Calculated properties

Compound; Space group; System; Functional; Remark; Substitutional energy [eV]
Ti2Ru3Ga; P-3m1; germanium substituting for gallium (Ge_Ga), 1 in 6; PET-OMat-S (machine-learned potential); -; -0.4
orthorhombic CaGeO3 perovskite; -; vanadium substituting for germanium, 1 in 8; AM05; doubtful: it includes the strain energy of another functional's geometry; -2.0
NiAs-type TiSe; -; germanium substituting for titanium (Ge_Ti), 1 in 18; GAM; doubtful: it relaxed to a cell whose proportions differ from the given one's by over 8%; 2.7
HfTa2TiSe8; -; iodine substituting for selenium (I_Se) (site 1 of 8) in a sheet, 1 in 32; MACE-MPA-0 (machine-learned potential); -; -0.1
Ga3Al2P2As3; Cm; Si substituting for Al (site 2 of 2), 1 in 6; DFT (PBEsol); -; 1.6
orthorhombic PtSi; -; tungsten substituting for platinum (W_Pt), 1 in 16; HSE06 hybrid DFT; -; 1.5
WZn6; Fm-3m; Cr substituting for W, 1 in 4; DFT-LDA; doubtful: it includes the strain energy of another functional's geometry; 0.1
Mo3Al8; C2/m; silver substituting for aluminum (Ag_Al) (site 4 of 4), 1 in 24; TM; doubtful: it includes the strain energy of another functional's geometry; 2.0
Ti2MoSb; P4/mmm; Zr substituting for Ti, 1 in 16; r2SCAN meta-GGA; -; 0.2
double perovskite Sr2AlNbO6; -; selenium substituting for niobium (Se_Nb), 1 in 4; r2SCAN meta-GGA; -; 9.9
chalcopyrite AgGaTe2; -; lutetium substituting for silver (Lu_Ag), 1 in 8; r2SCAN meta-GGA; doubtful; -0.4
CaCuPtGe2; I-4m2; hafnium substituting for calcium (Hf_Ca), 1 in 5; HSE06 hybrid DFT; doubtful: it includes the strain energy of another functional's geometry; 0.9
ZrNbAlC; P-3m1; Sn substituting for Al, 1 in 8; PET-MAD-S 1.6 (machine-learned potential); -; -0.3
chalcopyrite CdSiAs2; I-42d; Bi substituting for Cd, 1 in 8; HSE06 hybrid DFT; doubtful: it includes the strain energy of another functional's geometry; 2.5
Li2UN2; P-3m1; phosphorus substituting for nitrogen (P_N), 1 in 18; MS-PBEl; doubtful: it includes the strain energy of another functional's geometry; 1.6
InGaAs2; Pmm2; Al substituting for In (site 1 of 2), 1 in 6; r2SCAN meta-GGA; -; -0.5
Sb4O5Cl2; P2_1/c; selenium substituting for chlorine (Se_Cl), 1 in 8; DFT (PBEsol); -; 2.3
Be2Hf; P6/mmm; gallium substituting for beryllium (Ga_Be), 1 in 24; PET-MAD-S 1.6 (machine-learned potential); -; -1.0
bixbyite In2O3; Ia-3; Ag substituting for In (site 1 of 2), 1 in 16; r2SCAN meta-GGA; -; 5.2
TiSn2Pt2Se10; P3m1; In substituting for Pt (site 1 of 2), 1 in 6; MACE-MPA-0 (machine-learned potential); doubtful: it includes the strain energy of another functional's geometry; 0.1
damiaoite (PtIn2); -; palladium substituting for indium (Pd_In), 1 in 16; PET-OMat-S (machine-learned potential); -; 0.6
LaYSbBi; R3m; Se substituting for Sb, 1 in 7; HSE06 hybrid DFT; doubtful; -1.5
CsCl-type RhIn; Pm-3m; Ta substituting for Rh, 1 in 16; WC; doubtful: it includes the strain energy of another functional's geometry; 2.4
PtPbBi6I12; R-3; Br substituting for I (3-fold site), 1 in 24; r2SCAN+rVV10; -; -0.3